Calculated properties

- monoclinic As$_2$Te$_3$ (100) deposited on monoclinic Bi$_2$In$_4$S$_9$ (101): r2SCAN+rVV10 with HSE06 band edges (remark: this method missed its lab check) conduction band lineup (film measured from the substrate) -0.61 eV
- tetragonal AgInS$_2$ (101) deposited on tetragonal ZnGeAs$_2$ (101), lattice match 2: r2SCAN+rVV10 with dielectric-dependent hybrid r2SCAN band edges (remark: this method missed its lab check) conduction band lineup (film measured from the substrate) 0.06 eV
- P21/m HfS3(001) on R-3m GeSb2Te4(0001): r2SCAN+rVV10 with HSE06 band edges (remark: this method missed its lab check) conduction band lineup (film measured from the substrate) -0.27 eV
- Pm-3m CsPbCl3(110) on Ia-3 Gd2O3(110): r2SCAN+rVV10 with HSE06 band edges (remark: 4f levels left out; this method missed its lab check) conduction band lineup (film measured from the substrate) -2.44 eV